DFT results

gas-phase abstraction Ni(tmeda)Cl$_{2}$ + Cl → Ni(CH$_{3}$N(CH$_{3}$)CH$_{2}$CHN(CH$_{3}$)CH$_{3}$)Cl$_{2}$ + HCl, tmeda: tetramethylethylenediamine / ωB97X-D3(BJ) (remark: spin-contaminated) / Ni Hirshfeld charge (first product): 0.19 e